1. BaMnRhP2 in I-4m2: MACE-MPA-0 (machine-learned potential) elastic constant C<sub>44</sub> 33.48 GPa, Voigt-Reuss-Hill Poisson ratio ν<sub>VRH</sub> 0.255, aggregate compressional wave velocity V<sub>P</sub> 4.336 km/s, shear sound speed (polycrystalline) 2.487 km/s, Debye temperature from elastic wave velocities 303.4 K
2. orthorhombic LaYO3 in Pnma: HSE06 hybrid DFT V/N 15.2 Å3/atom
3. orthorhombic TaFeAs in #62, neutral vacancy on the Fe sublattice, 24-atom supercell, referenced to the pure elements: MACE-MPA-0 (machine-learned potential) formation energy 0.46 eV
4. Zr4Ta4Rh in I4/mmm: HSE12s density of states within about 0.4 eV of the Fermi energy 0.972 states/eV per atom, E<sub>mix</sub> (ref. Zr<sub>8</sub>Rh and Ta<sub>8</sub>Rh, both I4/mmm) 208.9 meV per atom
5. monoclinic Ta<sub>2</sub>WMoN<sub>4</sub> in #10, neutral vacancy on the Ta sublattice (site 2 of 2), 32-atom supercell, referenced to the pure elements: DFT-LDA (remark: doubtful: it includes the strain energy of another functional's geometry) formation energy 3.00 eV
6. tetragonal Pt<sub>3</sub>Al in #140, Ni at the Al position, doped with 12.5% nickel: HSE06 hybrid DFT density of states within about 0.4 eV of the Fermi energy 0.588 states/eV per atom
7. orthorhombic MnFeB<sub>2</sub>(010) in #38, 7.2-Å-thick slab: HSE06 hybrid DFT (remark: doubtful: it includes the strain energy of another functional's geometry) surface formation energy 2.99 J/m²
8. NiCu2Zn3 in P4/mmm, (110) surface, 3.7 Å film: DFT-LDA surface formation energy 2.25 J/m²
9. tetragonal silver(II) sulphate(100) in #82, 5.9-Å-thick slab: HSE06 hybrid DFT E<sub>vac</sub> − E<sub>F</sub> 7.93 eV
10. monoclinic Au<sub>6</sub>In<sub>3</sub>Sb<sub>2</sub>(010) in #14, 11.3-Å-thick slab: HSE06 hybrid DFT computed band gap E<sub>g</sub> 0.00 eV
11. tetragonal Ta<sub>2</sub>V<sub>2</sub>GeSi in #99, Nb at the Ta position (next to 4 Ge and 1 Si), on 1 of 8 sublattice sites: r2SCAN meta-GGA lattice parameter a 3.559 Å, lattice constant c 7.034 Å, mean dopant-site bond length (CN = 5) 2.635 Å, volume change per atom 0.131 %
12. monoclinic Nb<sub>4</sub>Pd<sub>9</sub>Pt<sub>3</sub> in #8: PET-OMat-S (machine-learned potential) bulk modulus K 211 GPa